DFT results

According to r2SCAN+rVV10//rev-vdW-DF2, the bond-breaking step that turns adsorbed RuH₂(PF₃) into adsorbed RuH(PF₃) plus hydrogen adatom on Al/Ru-terminated RuAl(110) (remark: this method puts whole depositions too far uphill; a ligand is bound by another atom than usual; the slab's lower magnetic state isn't used) has a ΔrE for separately adsorbed species of -0.43 eV.
At the r2SCAN+rVV10 level, the etch step (*Ge)2(*GeH)GeF + F(g) → (*Ge)2GeF2 + *GeH• (F• breaking the Ge-Ge dimer bond) on Ge(100)-(2×1), with one H on each dimer atom (1.28 nm² cell) (remark: not checked against measurements) shows a reaction energy referenced to the separated reactants of -3.40 eV.
According to rev-vdW-DF2//r2SCAN+rVV10, the ligand transfer F* + TiCl4 → Cl* + TiFCl3, which hands Cl to a top Sc atom (originally bonded to 5 F; already with 1 Cl in place of as many F) on ScF3(100) at its fivefold site (1.62 nm² cell) (remark: not checked against measurements; other bonds change too) has a reaction energy ΔE = E(separated products) − E(separated reactants) of 0.07 eV.
According to rev-vdW-DF2, the reaction Al(CH3CH(CH2)CH3)F2* → AlF2* + CH3CH(CH2)CH3* on Al-terminated NiAl(100) (remark: this method puts whole depositions too far uphill) has a ΔrE for separately adsorbed species of 0.07 eV.
At the r2SCAN on r2SCAN+rVV10 geometries level, the reaction Si-N + CH3OH → Si-OCH3 + H-N of one molecule with one Si-N bond in amorphous SiBCN containing 8 atomic percent hydrogen (modeled as Si₂₈B₂₄N₅₄C₈H₁₀) (bond selected as typical, Si–N distance 1.78 Å, first shell of 4 N for the attacked Si and 3 Si for the leaving N, Si–N–Si angles involving the bond 111°, 122°) (remark: the same calculation in r2SCAN+rVV10 missed its lab check on reaction energies; the glass is a bond-switching model; this glass's gap and easiest reactions may be those of defects) shows an overall reaction energy from the free gas molecule and guest-free glass to the product (negative if downhill) of 0.88 eV.
At the rev-vdW-DF2 level, the reaction Ti(cyclo[CCHCHCHCH])(Cp)* → Ti(Cp)* + cyclo[CCHCHCHCH]* on Si/Ti-terminated Ti5Si3(0001) (remark: this method puts whole depositions too far uphill; the program warned about an electronic state; an adsorbate's ring lies on the surface, and has nearly left its metal) shows a ΔrE for separately adsorbed species of 0.05 eV.
According to RPBE//rev-vdW-DF2, the reaction CHNH2* → CNH2* + H* on Pt(111) (remark: not checked against measurements) has a ΔrE for separately adsorbed species of -0.50 eV.
According to r2SCAN+rVV10//rev-vdW-DF2, cyclo[C(CH₃)(SiCl)CHCHCHCH](ads) → cyclo[C(CH₃)(Si)CHCHCHCH](ads) + Cl(ads) on Si-terminated ZrSi₂(021), axes ordered c < a < b (remark: not checked against measurements) has a ΔrE for separately adsorbed species of -0.99 eV.